Calculated properties

[DFT-r2SCAN] amorphous InGaZnO₄ quenched at 3 K/ps, Zn atom (bonded to 4 O; 2.63 Å from the defect) at interstitial H (charge -1; as H on metal; nearest metals Ga at 1.6 Å, In at 2.1 Å, Zn at 2.6 Å, Zn at 3.2 Å and Zn at 3.3 Å) (remark: not checked against measurements; a learned potential made the glass; usually not the lowest form at this charge; includes a lasting rearrangement of the glass; without the cell's charged background, about 0.2 eV higher per unit of positive charge; with the core hole its sign may differ): initial-state Zn 1s binding-energy shift (relative to its element's mean in the defect-free film) = 0.31 eV, initial-state Zn 1s binding-energy shift (relative to the same atom without the defect) = 0.36 eV